Simulation summary

Task: estimate the SOGGA result for the point defect As_Te (3-fold site) in Rb₂Cu₂HfTe₄ (space group C2/m) (with 4.17% arsenic).
Answer: DOS near E_F (about ±0.4 eV) 0.175 states/eV per atom

Q: What does DFT-LDA give for Ta2Te3 (space group P21/m)?
A: The DOS near E_F (about ±0.2 eV) is 0.385 states/eV per atom.

Q: What does DFT (PBEsol) give for the neutral point defect V_Ni (8-fold site) in BaNi₄Ga₆ (space group P6̄m2) (33 atoms per supercell, pure elements as reference)?
A: The ΔE_f is 1.14 eV.

Task: estimate the DFT (PBEsol) result for Pt₆NbAl₈ (space group Cm) (pair in the close arrangement).
Answer: DOS near E_F (about ±0.4 eV) 0.352 states/eV per atom and binding energy E_b of the defect pair (negative for attraction) -0.644 eV

Q: What does r2SCAN+D3(BJ) give for the neutral point defect V_Ta (site 2 of 2) in Hf₂Ta₂Se₇Te (space group Pm) (periodic cell with 24 atoms)?
A: The mean radial displacement of the defect's first coordination shell (positive outward) is -0.024 Å and the maximum host-atom displacement is 0.201 Å.

Task: estimate the r2SCAN+D3(BJ) result for InSb₃S₆ (space group Cmc2₁).
Answer: volume 26.1 A^3/atom

Task: estimate the mBJ result for AlGaSeSTe (space group Cc).
Answer: electron band mass 0.49 m₀

Task: estimate the r2SCAN meta-GGA result for TaNb₂N₃ (space group P2₁/m).
Answer: cell length a 2.962 Å, lattice constant b 5.598 Å and lattice constant c 7.849 Å

Task: estimate the HSE06+D3(BJ) result for the neutral point defect Sᵢ in TaMo₃SSe₇ (space group P3m1) (36 atoms per supercell, pure elements as reference) (remark: doubtful: it includes the strain energy of another functional's geometry).
Answer: ΔE_f 0.97 eV

Task: estimate the HSE06 hybrid DFT result for Nb₂WSi₆ (space group C222).
Answer: calculated band-gap energy 0.00 eV

Task: estimate the PET-MAD-S 1.6 (machine-learned potential) result for TiTa₂Si₅Ge (space group C2).
Answer: Hill-averaged shear modulus G_H 126.6 GPa, aggregate Young's modulus Y (VRH) 296.9 GPa, highest Γ-point phonon frequency of the simulation cell 372.1 cm⁻¹, TiTa₂Ge₆–TiTa₂Si₆ mixing energy (C222 endmembers as reference) 6.760 meV atom⁻¹, Hill-averaged Poisson ratio 0.172 and longitudinal wave velocity of the polycrystalline aggregate 6.331 km/s

Q: What does HSE06 hybrid DFT give for beta1-K₂ThF₆?
A: The calculated width of the largest electronic gap close to E_F is 8.868 eV and the calculated energy gap between occupied and unoccupied states is 8.868 eV.

Q: What does MS1 give for Mn2Cu2N (space group P4/mmm)?
A: The DOS near E_F (about ±0.4 eV) is 0.410 states/eV per atom, the spin polarization near the Fermi level is -13.79 % and the largest on-site spin moment is 4.026 μB.

Experiment gives bulk CaTl3 (Pm-3m) a band gap of 0 eV (a metal, no gap).
Task: estimate the HSE06 hybrid DFT result for the CaTl₃(311) surface (space group Pm3̄m) (t_film = 7.2 Å).
Answer: calculated band-gap energy 0.00 eV

Task: estimate the r2SCAN meta-GGA result for ZrTa₂Al₄ (space group I4/mmm).
Answer: calculated band-gap energy 0.00 eV

Task: estimate the optPBE-vdW result for Ta₆Mo (space group I4/mmm).
Answer: DOS near E_F (about ±0.2 eV) 1.251 states/eV per atom